Computed values

initially bare Al(110), then modified (added Br: 17.8 per nm²), recoil ejection of Br from the surface, kick along the outward normal to the Br atom, which has 1 Br-Al bond to the surface and is outermost, 0.90 nm² cell at 0 K by r2SCAN → length of its Br-Al bond to the surface (before the kick) 2.27 Å, Bader charge of the kicked Br (before the kick) -0.73 e, mean Bader charge of the Al bonded to it (before the kick) 2.27 e